First-principles data

1. ordered InTe0.5Se0.5 in P-6m2, No. 187, Se vacancy, in the growth that favours it most: r2SCAN+rVV10 with HSE06 band edges ΔHf (EF = E_VBM + Eg/2) 1.60 eV
2. trirutile CoTa2O6, (001) facet, top layer half a plane of CoO2, then TaO2: r2SCAN+U m_loc of the uppermost Co sites 2.41 μ_B
3. AgAuTeSe3 in P21/m, No. 11, interstitial H atom, in the growth that favours it most: r2SCAN+rVV10 with HSE06 band edges ΔHf (EF = E_VBM + Eg/2) 1.28 eV
4. CaGa2As2 in R-3m, No. 166, S at the As position: DFT-HSE06 donor level (1+/0) above Ev 0.39 eV, donor level (1+/0) below Ec 0.01 eV
5. CsRb2SiF7 in P4/mbm, (210) surface, ending in Rb over CsF (out of CsSiF), F, 2 F, Si (out of CsSiF) and 2 F, from the bulk band edges: DFT-r2SCAN electron affinity χ -0.74 eV
6. CoNi7Si8 in P-1, (010) surface, ending in Si over Ni, Si, Ni, Ni, Si and Co: DFT-r2SCAN isotropic surface stress f (tensile positive) 1.0 N/m
7. Ag2Nb4O11 in R-3c, No. 167, (10-14) facet, top layer O, then Ag, from the bulk band edges: DFT-r2SCAN electron affinity χ 4.09 eV
8. Ba3(BO3)As in P63/mmc, No. 194, Si at the B position: DFT-HSE06 donor level (1+/0) above Ev 0.64 eV, donor level (1+/0) below Ec 1.65 eV, acceptor level (0/1−) above Ev 1.11 eV, acceptor level (0/1−) below Ec 1.19 eV
9. YMn8Fe4 in Cm, No. 8, (20-1) facet, top layer 2 Mn, then Mn: DFT-r2SCAN electron work function 3.92 eV
10. V6CoGa in Pm-3, No. 200, (111) facet, top layer half a plane of Ga, then 3 V: DFT-r2SCAN surface energy σ 2.72 J m-2
11. gamma-Y2Si2O7, F at the O position, site 4e at 0.29 0.55 0.14: r2SCAN with HSE06 band edges (remark: further charges may be stable) 0–0 transition energy for hole capture starting from charge state -1 4.41 eV, relaxation energy E_rel (hole capture, initial charge -1) 1.82 eV, mean phonon energy Eph for capture of a hole by the -1 charge state 64 meV, classical activation energy for non-radiative capture of a hole by the defect with charge -1 0.93 eV, PL peak position for radiative hole capture by the -1 charge state 2.60 eV, photoluminescence linewidth at 300 K for recombination of a valence-band hole with the defect in charge state -1 0.87 eV
12. β-Ga2O3 in C2/m, No. 12, N at the O position: DFT-HSE06 metastable transition level (4+/3+) above Ev 1.07 eV, metastable transition level (4+/3+) below Ec 3.11 eV, metastable triple donor level (3+/2+) above Ev 0.87 eV, metastable triple donor level (3+/2+) below Ec 3.31 eV
13. CuAlTeO6 in P42nm, (100) surface, ending in 3 O over CuAlTe, pattern: 1 of 2 that end so: DFT-r2SCAN outward relaxation of surface O atoms relative to the slab center 0.14 Å
14. Sc2Cu2Zn3 in C2/m, No. 12, (001) facet, top layer half a plane of Zn, then Zn: DFT-r2SCAN electron work function 4.11 eV
15. ordered AgGa0.5Al0.5Se2 in I-4, No. 82, Si at the Ga position: r2SCAN+rVV10 with HSE06 band edges donor level (1+/0) above Ev 1.86 eV, donor level (1+/0) below Ec 0.02 eV
16. CaTi2O4 in Cmcm, No. 63, (100) facet, top layer CaTi2O4, then CaTi2O4: r2SCAN+U m_loc of the uppermost Ti sites 0.54 μ_B
17. Ti4NiC2 in Cmcm, No. 63, (130) facet, top layer TiNi, then 2 Ti: DFT-r2SCAN electron work function 4.10 eV
18. TlLaGeSe4 in Pbca, Pb on Tl's site, in the growth that favours it most: r2SCAN+rVV10 with HSE06 band edges (remark: further charges may be stable) defect formation energy of the +1 charge state for EF at the valence band edge -0.44 eV, defect formation energy of the -1 charge state for EF at the valence band edge 2.61 eV
19. cubic Y2O3 in Ia-3, No. 206, complex formed by N at the O position and N at the O position: PBE0 (remark: N_O–N_O(+4) may not be converged; the host may rearrange around N_O–N_O(+4)) transition level (4+/3+) above Ev 1.15 eV
20. Ba3Sn2O7 in Cmmm, (010) surface, ending in O over Ba: r2SCAN+rVV10 isotropic surface stress f (tensile positive) 0.3 N/m
21. Ge2O3F2 in P-1, No. 2, (110) facet, top layer half a plane of F, then GeF, from the bulk band edges: DFT-r2SCAN IP 7.84 eV
22. AgCuAl2Te4 in I-42m, No. 121, Si at the Al position: r2SCAN+rVV10 with HSE06 band edges 0–0 transition energy for hole capture starting from charge state 0 0.90 eV, relaxation energy E_rel (hole capture, initial charge 0) 0.22 eV, mean phonon energy Eph for capture of a hole by the 0 charge state 23 meV, Huang–Rhys factor S (lower bound, hole capture, q = 0) 9.5, classical activation energy for non-radiative capture of a hole by the defect with charge 0 0.54 eV, PL peak position for radiative hole capture by the 0 charge state 0.68 eV
23. Ba3Zn6Si4TeO20 in C2/m, (010) surface, ending in Si2O4 over Zn2O2, from the bulk band edges: DFT-HSE06 IP 7.75 eV
24. fergusonite YNbO4 in C2/c, neutral Y vacancy, Y-rich: DFT-r2SCAN formation energy of the unrelaxed defect 17.17 eV, variation of the total magnetic moment 1 μ_B
25. Sr2Sc2(B2O5)(BO3)2 in P-1, No. 2, Mg at the Sc position: DFT-HSE06 (remark: further charges may be stable) acceptor level (0/1−) above Ev 0.93 eV, acceptor level (0/1−) below Ec 5.53 eV
26. DyAgPb in P63mc, No. 186, (0001) facet, top layer Ag, then Pb: DFT-r2SCAN electron work function 4.73 eV
27. YCoSi2 in Cmcm, No. 63, (001) facet, top layer YCoSi2, then YCoSi2: DFT-r2SCAN outward relaxation of surface Y atoms relative to the slab center -0.10 Å, outward relaxation of surface Co atoms relative to the slab center 0.04 Å, outward relaxation of surface Si atoms relative to the slab center 0.00 Å
28. MgNiIr in Imma, No. 74, (101) facet, top layer Ni, then Mg: DFT-r2SCAN electron work function 3.42 eV
29. AlTaO4 in I41md, Si on Al's site: r2SCAN with HSE06 band edges (remark: further charges may be stable) photoluminescence linewidth at 300 K for recombination of a valence-band hole with the defect in charge state 0 0.68 eV
30. fcc Ir, Ba at infinite dilution: DFT-r2SCAN (remark: it replaces Ir) ΔH_sol (elemental solute reference) 5.58 eV, dissolution energy at saturation 6.67 eV, volume change 13.5 Å³ per solute atom, strongest solute–vacancy binding energy among neighboring sites 1.88 eV
31. Ga2TeS2 in Cc, No. 9, S vacancy, site 4a at 0.19 0.09 0.61: r2SCAN+rVV10 with HSE06 band edges N_unpaired (q = +2) 0.00, N_unpaired (q = 0) 0.00, N_unpaired (q = -1) 1, N_unpaired (q = -2) 0.00
32. Yb2MgS4 in Fd-3m, (110) surface, ending in half a plane of YbS2 over YbMgS2: DFT-r2SCAN isotropic surface stress f (tensile positive) 0.2 N/m